Computed values

Na2GeMoN4 [I-4]
functional: GGA-PBEsol
K_0: 76 GPa

YRu2NiGa4 [R-3m]
functional: GGA-PBEsol
K_0: 131 GPa